Calculated properties

When MoF$_6$ (g) + 3 HCOOH (g) = Mo (s) + 3 CO$_2$ (g) + 6 HF (g) is calculated with rev-vdW-DF2 (remark: this method missed its lab check, putting depositions too far uphill), the electronic contribution to the reaction energy is 1.48 eV, the thermodynamic driving force as ΔG of reaction at 200 °C, each gas at 1 bar is -1.86 eV, the thermodynamic driving force as ΔG of reaction at 300 °C, each gas at 1 bar is -2.51 eV and the thermodynamic driving force as ΔG of reaction at 400 °C, each gas at 1 bar is -3.17 eV. We ran rev-vdW-DF2 on the reaction Ru(acac)2(CO)2(g) + 18 N2O(g) → Ru(s) + 12 CO2(g) + 7 H2(g) + 18 N2(g) (acac: acetylacetonate) (remark: this method missed its lab check, putting depositions too far uphill) and found that its electronic contribution to the reaction energy is -39.25 eV, its thermodynamic driving force as ΔG of reaction at 200 °C, each gas at 1 bar is -53.19 eV, its thermodynamic driving force as ΔG of reaction at 300 °C, each gas at 1 bar is -55.63 eV and its thermodynamic driving force as ΔG of reaction at 400 °C, each gas at 1 bar is -58.13 eV.